Calculations on the loss of one H atom from adsorbed Mo(OH) to the Mo(321) surface, leaving MoO* and H* with harmonic transition-state theory on rev-vdW-DF2 (remark: this method missed its lab check on barriers) yield a 200 °C forward rate constant, log10(k/s⁻¹) of 5.5, a 300 °C forward rate constant, log10(k/s⁻¹) of 6.9, a 400 °C forward rate constant, log10(k/s⁻¹) of 7.8 and a lg(k_rev/s⁻¹) at 300 °C, site-normalised, unit coverages of -4.1.

With harmonic transition-state theory on optB88-vdW//rev-vdW-DF2, we obtain for the reaction Ru(dmbd)(CO)2* → Ru(dmbd)(CO)* + CO* on Ru(10-15) (dmbd: 2,3-dimethylbutadiene) (remark: the same calculation in rev-vdW-DF2 missed its lab check on barriers; a bond is so stretched that an adsorbate may be little more than its pieces; the barrier may be far too high, as the path may not begin at the reactant's lowest pose; the path may not begin at the reactant's pose) a 200 °C forward rate constant, log10(k/s⁻¹) of 7.1, a 300 °C forward rate constant, log10(k/s⁻¹) of 8.0 and a 400 °C forward rate constant, log10(k/s⁻¹) of 8.7.